DFT results

HSE06 on r2SCAN geometries gives an W atom inserted into amorphous Zr2Al2O7 (charge q = +1, EF − E_VBM = Eg/2, mean of the per-cell minimum-energy sites) (remark: not checked against measurements; a learned potential made the glass) an E_sol vs. isolated W atom of -4.29 eV.